Simulation summary

## CHCHCHCCH adsorbed on Si-terminated IrSi(011) (axes b < a < c)
rev-vdW-DF2 results
remark: this method missed its lab check
reaction energy of formation from gaseous CH4 and gaseous H2: 5.71 eV

## interstitial Cl in amorphous In-Ga-Zn oxide (In:Ga:Zn = 3:1:1), at a site where it rests at charge -1 as a chloride ion, with Cl bonded to Zn at 2.36 Å, In at 2.60 Å, In at 2.62 Å, Fermi level at the conduction band minimum, against ½Cl2
HSE06 (relaxed in HSE06) results
remark: a learned potential made the glass; not checked against measurements; one site in one model; includes a lasting rearrangement of the glass
E_form, charge state -1: -0.89 eV

## hydrogen interstitial defect in a-In-Ga-O, In/Ga = 1/5, site-averaged, EF at the CBM, relative to ½H2
DD-PBE0 results
remark: a learned potential made the glass; not checked against measurements; some of its traps are shallow in r2SCAN, and may ionise in a larger cell
E_form, charge state -1: 0.05 eV

## CoH(PF3)/Co(0001)
rev-vdW-DF2 results
remark: this method missed its lab check; a ligand is bound by another atom than usual; some starts fell apart, so it may be short-lived
ΔE_form (ref. Co(s), HF(g), PH3(g), H2(g)): -2.18 eV

## interstitial hydrogen near the interface between amorphous SiO2 and the underlying amorphous InGaZnO4, on the a-InGaZnO4 side, 1.9 Å from interface 2, bonds: 1 O at charge +1, 1 Zn at charge -1, Fermi level at the valence band maximum of a-InGaZnO4, chemical potential from H2 molecules
HISS results
remark: one site in one model; not checked against measurements
E_form(q = +1): -3.68 eV
E_form(q = -1): 4.17 eV

## NH adsorbed on Rh(111) precovered with 13.9 F per nm², 1.01 nm² cell
optB88-vdW//rev-vdW-DF2 results
remark: the same calculation in rev-vdW-DF2 missed its lab check on clean surfaces
reaction energy of formation from gaseous NH3 and gaseous H2: 1.26 eV
adsorption energy difference from the bare surface (positive if weaker): 1.51 eV

## SiBr adsorbed on Si/Ti-terminated C54-TiSi2(131) (axes a < b < c)
optB88-vdW//rev-vdW-DF2 results
remark: the same calculation in rev-vdW-DF2 missed its lab check; some starts fell apart, so it may be short-lived
ΔE_form with SiH4, HBr and H2 gases as the energy reference: -1.51 eV

## CHOH on O/Ru(0001) at an O precoverage of 3.9 atoms/nm², lateral cell area: 1.02 nm²
optB88-vdW//rev-vdW-DF2 results
remark: the same calculation in rev-vdW-DF2 missed its lab check on clean surfaces
ΔE_form with CH4, H2O and H2 gases as the energy reference: 1.15 eV

## N(CH3)2/Mo(110)
optB88-vdW//rev-vdW-DF2 results
remark: the same calculation in rev-vdW-DF2 missed its lab check
ΔE_form with CH4, NH3 and H2 gases as the energy reference: 0.49 eV

## Ni(CO)2 on Ni-terminated delta-Ni2Si(100) (axes b < a < c)
rev-vdW-DF2 results
remark: this method missed its lab check
ΔE_form (ref. Ni(s), CH4(g), H2O(g), H2(g)): 2.19 eV

## interstitial H near the interface of SiO2 on the polar faces of 4H-SiC (model 3), 5.0 Å into the 4H-SiC from interface 1, the Si face, (0001), of 4H-SiC against SiO2, bonded to 1 C + 1 Si at charge +1, bonded to 4 Si at charge -1, Fermi level at the VBM of 4H-SiC, against H2 molecules
HISS results
remark: one site in one model; its depth differs with its charge; not checked against measurements
E_form(q = -1): 4.63 eV

## fluorine substituting for oxygen in amorphous InGaZnO4 generated with a cooling rate of 3 K/ps, on the oxygen site formerly bound to gallium at 1.90 Å, zinc at 1.92 and 2.01 Å and indium at 2.30 Å, Fermi energy at the conduction band edge, with respect to ½F2 and ½O2
HSE06 (relaxed in HSE06) results
remark: a learned potential made the glass; not checked against measurements; one site in one model; a lower form of another sort isn't counted
E_form, charge state -1: 1.76 eV

## interstitial H near the interface of HfO2/SiO2 on Si(110), 2.7 Å into the amorphous SiO2 from interface 3, the second interface of SiO2 with HfO2, bonded to 1 O at charge +1, bonded to 1 Hf at charge -1, Fermi level at the VBM of Si, against H2 molecules
HISS results
remark: one site in one model; not checked against measurements
E_form(q = 0): 2.27 eV

## adsorbed Ta(NH)Br3 species on the N-terminated (10-11) facet of ε-phase TaN
r²SCAN+rVV10//rev-vdW-DF2 results
remark: the same calculation in rev-vdW-DF2 missed its lab check; some starts fell apart, so it may be short-lived
ΔE_form (ref. Ta(s), HBr(g), NH3(g), H2(g)): -7.82 eV

## CCCHCO/Cu(111)
r²SCAN+rVV10//rev-vdW-DF2 results
remark: the same calculation in rev-vdW-DF2 missed its lab check
ΔE_form with CH4, H2O and H2 gases as the energy reference: 7.95 eV

## RuCl(CO)* on Al-terminated RuAl(100)
r²SCAN+rVV10//rev-vdW-DF2 results
remark: the same calculation in rev-vdW-DF2 missed its lab check
formation energy referenced to solid Ru and gas-phase CH4, H2O, HCl and H2: 0.53 eV

## interstitial N2 molecule in 1:2:1 amorphous In-Ga-Zn oxide (ratio In:Ga:Zn), averaged over sites adjacent to voids, EF at the CBM, relative to N2 gas
HSE06 (relaxed in HSE06) results
remark: a learned potential made the glass; not checked against measurements; without dispersion
E_form, charge state 0: 1.08 eV

## O_i in a-In-Ga-Zn-O (In:Ga:Zn = 10:1:1), at a site where it rests at charge 0 as a peroxide ion, with O bonded to In at 2.29 Å, In at 2.37 Å, and O bonded to Zn at 2.07 Å, In at 2.18 Å, In at 2.30 Å, Fermi level at the conduction band minimum, against ½O2
HISS results
remark: a learned potential made the glass; not checked against measurements, and a related check on crystals missed; a single hole may be bound too weakly; one site in one model
E_form, charge state -1: -0.07 eV

## SiBrN(CH3)2 adsorbed on the Si-terminated (10-11) surface of hexagonal MoSi2
rev-vdW-DF2 results
remark: this method missed its lab check
formation energy w.r.t. CH4(g), NH3(g), SiH4(g), HBr(g) and H2(g): -0.97 eV

## adsorbed Al(C2H5)(acac) on the mixed Al/Rh-terminated RhAl(110) surface, acac: acetylacetonate
RPBE//rev-vdW-DF2 results
remark: the same calculation in rev-vdW-DF2 missed its lab check
ΔE_form (ref. Al(s), CH4(g), H2O(g), H2(g)): 6.15 eV

## self-trapped holes (a peroxide at charge +2) in amorphous In-Ga-Zn oxide (In:Ga:Zn = 1:1:2), on atoms within a few Å of an O site at the top of the valence band, originally bonded to Ga at 1.84 Å, Zn at 1.91 Å, Zn at 1.97 Å, Fermi level at the conduction band minimum, against the perfect film
DD-PBE0 results
remark: a learned potential made the glass; not checked against measurements, and a related check on crystals missed; one site in one model
E_form, charge state +2: 4.32 eV

## BC* on Si-terminated NbSi2(10-12)
optB88-vdW//rev-vdW-DF2 results
remark: the same calculation in rev-vdW-DF2 missed its lab check
ΔE_form with BH3, CH4 and H2 gases as the energy reference: 0.31 eV

## substitutional chlorine impurity (Cl_O) in amorphous In-Ga-Zn-O of composition In:Ga:Zn = 1:3:2, on the oxygen site formerly bound to gallium at 1.85 Å, indium at 2.06 and 2.12 Å and zinc at 2.47 Å, Fermi energy at the conduction band edge, with respect to ½Cl2 and ½O2
HISS results
remark: a learned potential made the glass; not checked against measurements; one site in one model; includes a lasting rearrangement of the glass
E_form, charge state -1: 2.22 eV

## adsorbed AlH3Cl on Al/Ni-terminated NiAl(110)
optB88-vdW//rev-vdW-DF2 results
remark: the same calculation in rev-vdW-DF2 missed its lab check
energy of formation from Al(s), HCl(g) and H2(g): -2.44 eV

## Ti(CH3)2Cp adsorbed on Al-terminated Al3Ti(110)
optB88-vdW//rev-vdW-DF2 results
remark: the same calculation in rev-vdW-DF2 missed its lab check
energy of formation from Ti(s), CH4(g) and H2(g): 5.11 eV

## C adsorbed on the Co/Si-terminated CoSi(100) surface with 15.4 preadsorbed Si atoms per nm², lateral cell area: 1.17 nm²
rev-vdW-DF2 results
remark: this method missed its lab check on clean surfaces; the surface itself rearranges
reaction energy of formation from gaseous CH4 and gaseous H2: 1.46 eV
adsorption energy difference from the bare surface (positive if weaker): -1.10 eV

## Zr(cyclo[CCHCHCHCH]) adsorbed on Si-terminated ZrSi2(021) (axes c < a < b)
RPBE//rev-vdW-DF2 results
remark: the same calculation in rev-vdW-DF2 missed its lab check
energy of formation from Zr(s), CH4(g) and H2(g): 5.14 eV

## adsorbed CHCHCH on Al/Ir-terminated IrAl(110)
RPBE//rev-vdW-DF2 results
remark: the same calculation in rev-vdW-DF2 missed its lab check
reaction energy of formation from gaseous CH4 and gaseous H2: 3.89 eV

## interstitial F in amorphous In-Ga-Zn oxide (In:Ga:Zn = 2:2:1), at a site where it rests at charge -1 as a fluoride ion, with F bonded to Zn at 2.05 Å, In at 2.25 Å, In at 2.30 Å, Fermi level at the conduction band minimum, against ½F2
HSE06 results
remark: a learned potential made the glass; not checked against measurements; one site in one model
E_form, charge state -1: -3.84 eV

## substitutional chlorine impurity (Cl_O) in amorphous In-Ga-Zn-O of composition In:Ga:Zn = 2:1:1, in place of O that was bonded to Ga at 1.86 and 1.88 Å, Zn at 2.10 Å and In at 2.14 Å, Fermi energy at the conduction band edge, with respect to ½Cl2 and ½O2
HISS results
remark: a learned potential made the glass; not checked against measurements; one site in one model
E_form, charge state +1: 3.21 eV
E_form, charge state -1: 5.47 eV

## an interstitial O2 molecule in amorphous In-Ga-Zn oxide (In:Ga:Zn = 5:1:6), at a site beside a void where it rests at charge 0 as a triplet O2 molecule, with O bonded to Zn at 2.33 Å, and O bonded to In at 2.56 Å, Fermi level at the conduction band minimum, against O2 gas
DD-PBE0 results
remark: a learned potential made the glass; not checked against measurements, and a related check on crystals missed; without dispersion; one site in one model; includes a lasting rearrangement of the glass
E_form, charge state -1: 0.45 eV

## one added water molecule (whole or as two hydroxyls) in amorphous In-Ga-Zn oxide (In:Ga:Zn = 3:1:2), at a site beside a void where it rests at charge 0 as two hydroxyls, with O bonded to Zn at 2.05 Å, In at 2.23 Å, In at 2.36 Å, and O bonded to In at 2.07 Å, In at 2.15 Å, Fermi level at the conduction band minimum, against water vapour
DD-PBE0 results
remark: a learned potential made the glass; not checked against measurements, and a related check on crystals missed; without dispersion; one site in one model
E_form, charge state 0: -0.60 eV